Formula	Functional	Remark	Energy of substitutional Mn above the most favourable Mn configuration there [eV]	ΔE(Mn_Ru–V_Ru) vs. the lowest-energy Mn configuration there [eV]	Interstitial or interstitialcy Mn defect energy, with the most stable Mn state there as zero [eV]
Mn diffusion along the (11-24)[1-100] symmetric tilt grain boundary in hcp Ru	DFT (r2SCAN)	this method missed its lab check	0.00	1.24	0.74